Simulation summary

| formula | system | theory | remark | result |
|---|---|---|---|---|
| the reaction MoOF4* → MoOF3* + F* on Mo(110) precovered with 14.3 Al per nm² | 1.12 nm² cell | r2SCAN+rVV10//rev-vdW-DF2 | the same calculation in rev-vdW-DF2 missed its lab check on clean surfaces' barriers | energy of the transition state relative to the gas-phase reactant -3.75 eV; energy of the transition state less that on the clean surface, both relative to the gas 0.35 eV |
| reaction AlH3(N(CH3)3)* → AlH3* + N(CH3)3* on Al/Ir-terminated IrAl(110) precovered with 2.9 CH2CHCH2 per nm² | slab area 1.02 × 10⁻¹⁴ cm² per cell | rev-vdW-DF2 | this method missed its lab check on clean surfaces' barriers; the barrier may be far too high, as the path may not begin at the reactant's lowest pose; only an estimate, as no saddle converged | energy of the transition state relative to the gas-phase reactant -2.22 eV; energy of the transition state less that on the clean surface, both relative to the gas 0.55 eV |
| elementary step WCl5* → WCl4* + Cl* on tetragonal WSi2(112) (Si termination) with CH3 pre-adsorbed at 4.8 per nm² | slab area 1.24 × 10⁻¹⁴ cm² per cell | optB88-vdW//rev-vdW-DF2 | the same calculation in rev-vdW-DF2 missed its lab check on clean surfaces' barriers; the surface itself rearranges; the layer rearranges into a higher form than its reference, and a lower one may exist; getting through the layer probably has a higher barrier | energy of the transition state relative to the gas-phase reactant -0.08 eV |
| the reaction Ru(PhEt)(chd)* → Ru(chd)* + PhEt* on Ru(10-15) precovered with 5.9 O per nm² | 1.69 nm² cell, PhEt: ethylbenzene, chd: 1,3-cyclohexadiene | r2SCAN+rVV10//rev-vdW-DF2 | the same calculation in rev-vdW-DF2 missed its lab check on clean surfaces' barriers; the layer rearranges into a higher form than its reference, and a lower one may exist; the search may have missed a lower arrangement of the layer | energy of the transition state relative to the gas-phase reactant -3.71 eV |
| reaction Si3H8* → SiH3SiH2* + SiH3* on Si-terminated tetragonal MoSi2(112) precovered with 1.8 C6H6 per nm² | slab area 1.65 × 10⁻¹⁴ cm² per cell | RPBE//rev-vdW-DF2 | only an estimate, as no saddle converged | energy of the transition state relative to the gas-phase reactant 1.25 eV |
| reaction Rh(Me-amd)(CO)2* → Rh(CO)2* + Me-amd* on Rh(111) precovered with 23.5 B per nm² | 1.57 nm² cell, Me-amd: N,N'-dimethylacetamidinate | r2SCAN+rVV10//rev-vdW-DF2 | the same calculation in rev-vdW-DF2 missed its lab check on clean surfaces' barriers; the layer has a lower arrangement that the search missed; the surface itself rearranges; the search may have missed a lower arrangement of the layer; DFT didn't follow the whole path; the slab's lower magnetic state isn't used | energy of the transition state relative to the gas-phase reactant -2.43 eV |
| the reaction Ir(C2H4)2(acac)* → Ir(CH3C(O)CC(CH3)O)(C2H4)2* + H* on Ir(111) precovered with 7.4 O per nm² | 1.61 nm² cell, acac: acetylacetonate | RPBE//rev-vdW-DF2 | - | energy of the transition state relative to the gas-phase reactant 3.06 eV |
| reaction AlH3(N(CH3)3)* → AlH3* + N(CH3)3* on Al-terminated Al3Ta(110) precovered with 17.9 Ta per nm² | slab area 1.4 × 10⁻¹⁴ cm² per cell | optB88-vdW//rev-vdW-DF2 | the same calculation in rev-vdW-DF2 missed its lab check on clean surfaces' barriers; further bonds break past the saddle | energy of the transition state relative to the gas-phase reactant -3.12 eV; energy of the transition state less that on the clean surface, both relative to the gas -2.14 eV |
| reaction SiH2I2* → SiHI2* + H* on Si-terminated PtSi(011) (axes b < a < c) precovered with 3.8 CH3 per nm² | slab area 1.58 × 10⁻¹⁴ cm² per cell | RPBE//rev-vdW-DF2 | any barrier to entering the layer is left out | energy of the transition state relative to the gas-phase reactant 0.37 eV |
| the reaction ScCp2Cl* → Sc(cyclo[CCHCHCHCH])CpCl* + H* on Al/Sc-terminated Al3Sc(111) precovered with 5.4 C2H5 per nm² | 2.03 nm² cell | RPBE//rev-vdW-DF2 | the barrier may be too high, as the path starts above the reactants' lowest state | energy of the transition state relative to the gas-phase reactant 3.85 eV |
| the reaction SiH2Cl2* → SiHCl2* + H* on Si-terminated Mo3Si(110) precovered with 8.9 Cl per nm² | 1.35 nm² cell | RPBE//rev-vdW-DF2 | the barrier may be too low, as DFT didn't follow the whole path | energy of the transition state relative to the gas-phase reactant 3.15 eV |
| Cl loss from adsorbed CoCl2 to give CoCl* and Cl* on the Co/Si termination of CoSi(100) after preadsorption of 6.8 CH3/nm² | slab area 1.17 × 10⁻¹⁴ cm² per cell | optB88-vdW//rev-vdW-DF2 | the same calculation in rev-vdW-DF2 missed its lab check on clean surfaces' barriers; the barrier may be too high, as the path starts above the reactants' lowest state; the layer rearranges into a higher form than its reference, and a lower one may exist | energy of the transition state relative to the gas-phase reactant -2.00 eV; energy of the transition state less that on the clean surface, both relative to the gas 1.21 eV |
| Si2Cl6(ads) → SiCl2SiCl3(ads) + Cl(ads) on CoSi2(110) with mixed Co/Si termination | - | RPBE//rev-vdW-DF2 | DFT didn't follow the whole path | energy of the transition state relative to the gas-phase reactant 1.27 eV |
| cleavage of NbBr5* into NbBr4* + Br* on a NbSi2(10-12) slab terminated by Si and pre-covered by 3.3 N(CH3)2 per nm² | slab area 1.53 × 10⁻¹⁴ cm² per cell | r2SCAN+rVV10//rev-vdW-DF2 | the same calculation in rev-vdW-DF2 missed its lab check on clean surfaces' barriers; the saddle has no imaginary mode on a rigid slab; the search may have missed a lower arrangement of the layer | energy of the transition state relative to the gas-phase reactant -2.60 eV; energy of the transition state less that on the clean surface, both relative to the gas 0.26 eV |
| H loss from SiH4* to give SiH3* and H* on the Si-terminated (10-12) facet of TaSi2 already carrying 7.9 Br adatoms per nm² | slab area 1.53 × 10⁻¹⁴ cm² per cell | RPBE//rev-vdW-DF2 | the layer has a lower arrangement that the search missed; the surface itself rearranges; the layer rearranges into a higher form than its reference, and a lower one may exist; may include a further rebuilding of the surface; getting through the layer probably has a higher barrier | energy of the transition state relative to the gas-phase reactant 1.85 eV |